Relaxed structures from a DFT study of BH2 adsorbed on Mo(110) precovered with 2.3 (Cp) per nm²

They can include metastable forms and reference structures, such as a clean host or a free molecule. Learned potentials proposed many of the starting structures, and made any amorphous part.

A slab (BC20H22Mo100), relaxed in rev-vdW-DF2 with the first 50 atoms held:
143
Lattice="13.6343 0 0 -4.5448 12.8545 0 0 0 22.5" pbc="T T F"
Mo 0 0 6
Mo 2.727 0 6
Mo 5.454 0 6
Mo 8.181 0 6
Mo 10.907 0 6
Mo -0.909 2.571 6
Mo 1.818 2.571 6
Mo 4.545 2.571 6
Mo 7.272 2.571 6
Mo 9.998 2.571 6
Mo -1.818 5.142 6
Mo 0.909 5.142 6
Mo 3.636 5.142 6
Mo 6.363 5.142 6
Mo 9.089 5.142 6
Mo -2.727 7.713 6
Mo 0 7.713 6
Mo 2.727 7.713 6
Mo 5.454 7.713 6
Mo 8.181 7.713 6
Mo -3.636 10.284 6
Mo -0.909 10.284 6
Mo 1.818 10.284 6
Mo 4.545 10.284 6
Mo 7.272 10.284 6
Mo 0.909 1.286 8.226
Mo 3.636 1.286 8.226
Mo 6.363 1.286 8.226
Mo 9.089 1.286 8.226
Mo 11.816 1.286 8.226
Mo 0 3.856 8.226
Mo 2.727 3.856 8.226
Mo 5.454 3.856 8.226
Mo 8.181 3.856 8.226
Mo 10.907 3.856 8.226
Mo -0.909 6.427 8.226
Mo 1.818 6.427 8.226
Mo 4.545 6.427 8.226
Mo 7.272 6.427 8.226
Mo 9.999 6.427 8.226
Mo -1.818 8.998 8.226
Mo 0.909 8.998 8.226
Mo 3.636 8.998 8.226
Mo 6.363 8.998 8.226
Mo 9.089 8.998 8.226
Mo -2.727 11.569 8.226
Mo 0 11.569 8.226
Mo 2.727 11.569 8.226
Mo 5.454 11.569 8.226
Mo 8.181 11.569 8.226
Mo 10.892 -0.001 10.439
Mo 11.789 5.137 10.444
Mo -0.006 7.694 10.441
Mo 8.186 7.73 10.443
Mo -3.613 10.28 10.43
Mo 4.56 10.268 10.449
Mo -1.84 12.842 10.422
Mo 5.426 0.017 10.464
Mo 13.609 0.007 10.452
Mo 1.829 2.548 10.461
Mo -0.905 2.572 10.454
Mo 4.539 2.583 10.503
Mo 7.28 2.556 10.46
Mo 10.014 2.565 10.47
Mo 0.903 5.122 10.461
Mo 6.372 5.125 10.456
Mo 3.636 5.166 10.451
Mo 9.074 5.157 10.456
Mo -2.727 7.714 10.459
Mo 2.71 7.727 10.453
Mo 5.47 7.701 10.456
Mo -0.886 10.274 10.46
Mo 1.83 10.296 10.45
Mo 7.269 10.295 10.468
Mo 3.634 12.845 10.467
Mo 4.524 6.458 12.53
Mo 3.671 8.994 12.545
Mo -2.698 11.539 12.536
Mo 0.968 1.35 12.62
Mo -0.014 3.838 12.578
Mo 5.432 3.819 12.627
Mo 8.187 3.844 12.619
Mo 10.906 3.879 12.554
Mo -0.898 6.45 12.613
Mo 9.08 8.983 12.617
Mo -0.014 11.604 12.561
Mo 2.726 11.566 12.555
Mo 8.262 11.615 12.568
Mo 6.362 1.251 12.653
Mo 9.095 1.27 12.717
Mo 11.821 1.264 12.724
Mo 2.752 3.966 12.677
Mo 7.24 6.406 12.675
Mo 9.957 6.44 12.658
Mo 1.776 6.469 12.693
Mo -1.772 8.975 12.672
Mo 0.941 9.036 12.706
Mo 6.413 9.011 12.691
Mo 5.456 11.558 12.686
Mo 3.607 1.196 12.759
B 7.287 2.548 14.103
C 1.441 2.937 14.527
C 2.094 1.56 14.629
C 0.24 6.696 14.647
C 7.895 8.749 14.648
C 7.368 12.472 14.643
H 6.642 1.688 14.734
H 7.899 3.45 14.706
C 8.696 6.5 14.746
C -1.001 7.55 14.65
C 6.759 7.8 14.748
C 9.145 7.909 14.659
C -0.533 8.957 14.75
C 9.608 0.044 14.764
C 10.346 1.326 14.794
C 3.543 1.796 14.85
C 3.76 3.251 14.788
C 2.487 3.934 14.837
C 1.389 7.631 14.755
C 6.05 11.808 14.793
C 11.775 1.052 14.892
C 7.265 6.459 14.923
C 0.896 8.978 14.948
H 8.302 11.96 14.945
H 0.447 3.101 14.979
H 9.328 5.697 15.14
H -1.157 9.764 15.147
H 1.621 0.76 15.214
H 9.917 2.229 15.227
H 4.675 3.706 15.185
H 2.357 7.338 15.172
H 5.783 8.083 15.153
H 0.228 5.787 15.257
H -1.833 7.223 15.28
H 9.974 8.242 15.29
H 7.887 9.657 15.255
H 4.092 12.798 15.251
H 2.302 4.844 15.408
H 6.719 5.636 15.379
H 1.447 9.78 15.434
H 4.128 1.166 15.525
H 12.466 1.649 15.487
H 5.913 10.952 15.459

A slab (BC20H22Mo100), relaxed in rev-vdW-DF2 with the first 50 atoms held:
143
Lattice="13.6343 0 0 -4.5448 12.8545 0 0 0 22.5" pbc="T T F"
Mo 0 0 6
Mo 2.727 0 6
Mo 5.454 0 6
Mo 8.181 0 6
Mo 10.907 0 6
Mo -0.909 2.571 6
Mo 1.818 2.571 6
Mo 4.545 2.571 6
Mo 7.272 2.571 6
Mo 9.998 2.571 6
Mo -1.818 5.142 6
Mo 0.909 5.142 6
Mo 3.636 5.142 6
Mo 6.363 5.142 6
Mo 9.089 5.142 6
Mo -2.727 7.713 6
Mo 0 7.713 6
Mo 2.727 7.713 6
Mo 5.454 7.713 6
Mo 8.181 7.713 6
Mo -3.636 10.284 6
Mo -0.909 10.284 6
Mo 1.818 10.284 6
Mo 4.545 10.284 6
Mo 7.272 10.284 6
Mo 0.909 1.286 8.226
Mo 3.636 1.286 8.226
Mo 6.363 1.286 8.226
Mo 9.089 1.286 8.226
Mo 11.816 1.286 8.226
Mo 0 3.856 8.226
Mo 2.727 3.856 8.226
Mo 5.454 3.856 8.226
Mo 8.181 3.856 8.226
Mo 10.907 3.856 8.226
Mo -0.909 6.427 8.226
Mo 1.818 6.427 8.226
Mo 4.545 6.427 8.226
Mo 7.272 6.427 8.226
Mo 9.999 6.427 8.226
Mo -1.818 8.998 8.226
Mo 0.909 8.998 8.226
Mo 3.636 8.998 8.226
Mo 6.363 8.998 8.226
Mo 9.089 8.998 8.226
Mo -2.727 11.569 8.226
Mo 0 11.569 8.226
Mo 2.727 11.569 8.226
Mo 5.454 11.569 8.226
Mo 8.181 11.569 8.226
Mo 5.46 0.003 10.422
Mo 1.8 2.562 10.431
Mo 12.72 2.572 10.43
Mo 2.725 7.736 10.435
Mo 8.189 7.725 10.445
Mo 10.898 7.71 10.43
Mo -3.642 10.304 10.441
Mo 4.561 10.258 10.427
Mo 7.269 10.282 10.45
Mo 6.358 12.843 10.449
Mo 0.003 -0.001 10.479
Mo 4.537 2.586 10.483
Mo 7.289 2.559 10.459
Mo 10.018 2.57 10.47
Mo 0.911 5.122 10.457
Mo 6.362 5.125 10.461
Mo 3.622 5.154 10.491
Mo 9.077 5.157 10.452
Mo 11.802 5.152 10.474
Mo -0.001 7.693 10.456
Mo 5.468 7.692 10.472
Mo -0.918 10.266 10.451
Mo 1.808 10.296 10.468
Mo -1.793 12.848 10.454
Mo 3.639 12.847 10.468
Mo 0.982 1.278 12.53
Mo 3.651 9.031 12.531
Mo 2.77 11.571 12.543
Mo 6.363 1.249 12.642
Mo 3.619 1.312 12.561
Mo 5.48 3.818 12.605
Mo 0.058 3.923 12.62
Mo 8.213 3.853 12.621
Mo 10.913 3.889 12.554
Mo -0.924 6.413 12.6
Mo 4.495 6.374 12.6
Mo -1.777 9.03 12.592
Mo 9.046 8.979 12.585
Mo 5.494 11.592 12.629
Mo 9.125 1.252 12.726
Mo 11.867 1.344 12.689
Mo 7.235 6.41 12.685
Mo 1.82 6.533 12.673
Mo 9.99 6.458 12.687
Mo 0.881 9.033 12.691
Mo 6.368 8.964 12.66
Mo -2.7 11.528 12.684
Mo 0.042 11.619 12.686
Mo 8.161 11.598 12.671
Mo 2.724 3.777 12.759
B 7.281 2.555 14.09
C 0.576 5.498 14.547
C 1.229 4.12 14.634
C 9.228 7.779 14.63
C -0.693 9.296 14.642
C -1.909 10.196 14.624
H 6.611 1.678 14.684
H 7.902 3.418 14.731
C 2.901 5.806 14.728
C 8.688 6.406 14.74
C 6.845 7.836 14.743
C 8.042 8.705 14.652
C 0.481 10.195 14.75
C -1.395 11.583 14.737
C 6.565 11.876 14.655
C 5.366 12.793 14.657
C 7.758 12.756 14.741
C 10.446 1.321 14.758
C 2.681 4.349 14.847
C 1.626 6.497 14.829
C 11.881 1.27 14.925
C 7.255 6.461 14.921
C 0.033 11.557 14.932
H -0.414 5.657 15.01
H 9.272 5.577 15.145
H 3.825 6.264 15.116
H 5.887 8.188 15.143
H -1.994 12.407 15.135
H 9.871 2.142 15.189
H 0.76 3.322 15.222
H 10.105 8.049 15.225
H -2.765 9.907 15.243
H 1.443 9.875 15.163
H 8.714 12.415 15.153
H -0.735 8.395 15.264
H 8.103 9.601 15.278
H 6.518 10.985 15.287
H 4.506 12.51 15.272
H 12.467 2.04 15.423
H 6.662 5.679 15.393
H 1.46 7.395 15.426
H 0.613 12.347 15.403
H 3.257 3.745 15.552

A slab (BC20H22Mo100), relaxed in rev-vdW-DF2 with the first 50 atoms held:
143
Lattice="13.6343 0 0 -4.5448 12.8545 0 0 0 22.5" pbc="T T F"
Mo 0 0 6
Mo 2.727 0 6
Mo 5.454 0 6
Mo 8.181 0 6
Mo 10.907 0 6
Mo -0.909 2.571 6
Mo 1.818 2.571 6
Mo 4.545 2.571 6
Mo 7.272 2.571 6
Mo 9.998 2.571 6
Mo -1.818 5.142 6
Mo 0.909 5.142 6
Mo 3.636 5.142 6
Mo 6.363 5.142 6
Mo 9.089 5.142 6
Mo -2.727 7.713 6
Mo 0 7.713 6
Mo 2.727 7.713 6
Mo 5.454 7.713 6
Mo 8.181 7.713 6
Mo -3.636 10.284 6
Mo -0.909 10.284 6
Mo 1.818 10.284 6
Mo 4.545 10.284 6
Mo 7.272 10.284 6
Mo 0.909 1.286 8.226
Mo 3.636 1.286 8.226
Mo 6.363 1.286 8.226
Mo 9.089 1.286 8.226
Mo 11.816 1.286 8.226
Mo 0 3.856 8.226
Mo 2.727 3.856 8.226
Mo 5.454 3.856 8.226
Mo 8.181 3.856 8.226
Mo 10.907 3.856 8.226
Mo -0.909 6.427 8.226
Mo 1.818 6.427 8.226
Mo 4.545 6.427 8.226
Mo 7.272 6.427 8.226
Mo 9.999 6.427 8.226
Mo -1.818 8.998 8.226
Mo 0.909 8.998 8.226
Mo 3.636 8.998 8.226
Mo 6.363 8.998 8.226
Mo 9.089 8.998 8.226
Mo -2.727 11.569 8.226
Mo 0 11.569 8.226
Mo 2.727 11.569 8.226
Mo 5.454 11.569 8.226
Mo 8.181 11.569 8.226
Mo 10.903 0.016 10.441
Mo 7.292 2.562 10.444
Mo 9.078 5.16 10.446
Mo 0.016 7.723 10.445
Mo 5.454 7.697 10.433
Mo 1.813 10.31 10.438
Mo 10.002 10.258 10.435
Mo -1.836 12.842 10.441
Mo 5.431 0.011 10.452
Mo -0.885 2.564 10.45
Mo 1.834 2.561 10.455
Mo 4.556 2.575 10.457
Mo 10.01 2.578 10.464
Mo 0.892 5.149 10.457
Mo 3.613 5.142 10.454
Mo 6.353 5.134 10.461
Mo 11.81 5.129 10.452
Mo -2.71 7.695 10.459
Mo 2.738 7.715 10.467
Mo 8.167 7.734 10.452
Mo -0.91 10.282 10.46
Mo 4.561 10.268 10.471
Mo 7.253 10.301 10.469
Mo 3.646 12.841 10.468
Mo 9.078 12.852 10.467
Mo 0.022 3.829 12.543
Mo 2.714 3.877 12.548
Mo 9.959 6.425 12.549
Mo 9.119 8.985 12.548
Mo 2.702 11.568 12.549
Mo 6.379 1.284 12.607
Mo 5.459 3.848 12.577
Mo 8.196 3.888 12.643
Mo 10.907 3.86 12.555
Mo 0.89 8.98 12.616
Mo 3.64 9.064 12.577
Mo 8.174 11.492 12.578
Mo -2.717 11.578 12.612
Mo 0.918 1.244 12.69
Mo 3.632 1.313 12.68
Mo 9.096 1.312 12.702
Mo 11.838 1.301 12.675
Mo -0.927 6.386 12.697
Mo 4.525 6.401 12.669
Mo 7.265 6.416 12.661
Mo 1.794 6.467 12.692
Mo 6.334 8.949 12.724
Mo -1.79 8.961 12.675
Mo -0.021 11.606 12.657
Mo 5.479 11.613 12.735
B 7.248 2.605 14.09
C 1.051 7.799 14.646
C 4.821 8.393 14.643
C 7.024 12.119 14.649
C -2.892 12.763 14.649
H 6.641 1.728 14.726
H 7.873 3.508 14.692
C 5.929 6.326 14.748
C -1.339 7.79 14.747
C -0.163 8.693 14.653
C -1.682 11.87 14.659
C -0.506 12.769 14.739
C 9.467 0.238 14.802
C 11.796 0.725 14.791
C 2.161 1.297 14.75
C 10.457 1.33 14.756
C 0.542 6.409 14.752
C 4.593 6.932 14.791
C 6.919 7.407 14.795
C 3.595 1.275 14.923
C -0.89 6.432 14.941
C 6.238 8.69 14.889
C 5.614 11.818 14.9
H 4.048 9.112 14.969
H 7.803 11.396 14.958
H -2.306 8.114 15.147
H 0.465 12.444 15.127
H 8.474 0.369 15.232
H 1.566 2.12 15.156
H 10.253 2.299 15.215
H 6.133 5.341 15.171
H 1.14 5.589 15.161
H 7.924 7.266 15.2
H 1.906 8.1 15.259
H -0.128 9.584 15.287
H -1.714 10.977 15.289
H -3.754 12.462 15.252
H 12.573 1.124 15.448
H 4.186 2.068 15.378
H -1.47 5.645 15.417
H 3.816 6.533 15.448
H 6.615 9.509 15.5
H 5.236 10.991 15.499
